amorphous InGaZnO4 with a low mass density of 5.53 g cm⁻³, In atom (bonded to 5 O; 3.53 Å from the defect) at an O vacancy holding one H (charge -1; as H on metal; the missing O was bonded to 1 Ga and 2 Zn; nearest metals Ga at 1.8 Å, Zn at 2.1 Å, Zn at 2.6 Å, In at 2.9 Å and Ga at 3.1 Å) | LAK on r2SCAN geometries (remark: such values missed their lab check, which had only other elements; a learned potential made the glass; the structure isn't a minimum in HSE06; it may ionize in a larger cell; metals trap two of the electrons, and in HSE06 such forms are almost never as stable as charge +1; includes a lasting rearrangement of the glass) | quadrupole coupling C_Q of ¹¹⁵In -222 MHz